Computed values

Ca3Tl3SeS2Cl3 (Cm, monoclinic), +2% uniaxial strain along [100], other dimensions held
functional: AK13
theoretical minimum direct band gap: 4.119 eV

LiYC (F-43m, cubic)
functional: HSE06
theoretical minimum direct band gap: 1.452 eV
directionally averaged hole effective mass (harmonic mean): 0.898 m_e

RbGe (P-62m, hexagonal)
functional: DSH
theoretical minimum direct band gap: 2.366 eV

K3InBr4 (I4/mmm, tetragonal), +3.6% biaxial strain in the (001) plane, other dimensions held
functional: optB86b-vdW
theoretical minimum direct band gap: 2.690 eV

ZnTiN2 (I-42d)
functional: PBEsol
theoretical minimum direct band gap: 2.504 eV

ordered Hg0.5Mg0.5Se (P3m1, trigonal)
functional: r2SCAN
theoretical minimum direct band gap: 0.509 eV

SbNO (Cc, monoclinic), +1% biaxial strain in the (001) plane
functional: HSE06
theoretical minimum direct band gap: 3.086 eV
elastic strain energy: 0.489 meV atom⁻¹
average of the two in-plane principal stresses (tension taken as positive): 0.392 GPa

Rb2HfCl2I4 (C2/m, monoclinic), +1% uniaxial strain along [100], other dimensions held
functional: HSE06
theoretical minimum direct band gap: 3.427 eV

SrAl2Se4 (Cccm, orthorhombic)
functional: HSE12
theoretical minimum direct band gap: 4.404 eV

NaLaTe2 (R3m, rhombohedral)
functional: PBE0
theoretical minimum direct band gap: 3.263 eV

InHOSe (P2_1/m, monoclinic)
functional: PBEsol
theoretical minimum direct band gap: 0.732 eV

AgCuGa2O4 (P-6m2, hexagonal), at 1.5 GPa
functional: r²SCAN-L
theoretical minimum direct band gap: 1.248 eV

In3B2AsSb4 (R3m, rhombohedral)
functional: HSE06
remark: doubtful
theoretical minimum direct band gap: 0.411 eV

YScIn2N4 (Pmm2, orthorhombic), -3% uniaxial strain along [001], other dimensions held
functional: MS1
theoretical minimum direct band gap: 2.173 eV

Sc2AlN3 (Immm), -1% uniaxial strain along [001]
functional: HSE06
theoretical minimum direct band gap: 2.893 eV
elastic strain energy: 1.525 meV atom⁻¹
uniaxial stress σ (positive in tension): -4.553 GPa

BaS2 (I4/mcm), +0.5% biaxial strain in the (001) plane
functional: SCAN
theoretical minimum direct band gap: 2.143 eV

Ge3S5Se (Cm, monoclinic)
functional: HSE06+D3(BJ)
theoretical minimum direct band gap: 1.029 eV
directionally averaged hole effective mass (harmonic mean): 0.456 m_e
Voigt–Reuss–Hill shear modulus: 31.33 GPa
isotropic Young's modulus in the Voigt–Reuss–Hill (VRH) scheme: 77.07 GPa
VRH Poisson's ratio: 0.230

AlSnTe3 (P-31m, trigonal)
functional: LMBJ
theoretical minimum direct band gap: 1.109 eV

Sn3SiO8 (Immm)
functional: HSE06
theoretical minimum direct band gap: 3.388 eV

BAl2N3 (Cc), -1% biaxial strain in the (100) plane
functional: HSE06
theoretical minimum direct band gap: 4.601 eV

InVO4 (Cmcm)
functional: PBEsol
theoretical minimum direct band gap: 3.126 eV

KInO2 (P6_3/mmc, hexagonal), +1% biaxial strain in the (11-20) plane
functional: DSH
theoretical minimum direct band gap: 5.164 eV

Mg2HgZn3O6 (P3m1, trigonal)
functional: HSE06
theoretical minimum direct band gap: 1.221 eV
directionally averaged hole effective mass (harmonic mean): 1.150 m_e

SrGa4Se7 (C2/c)
functional: RS-DDH
theoretical minimum direct band gap: 2.076 eV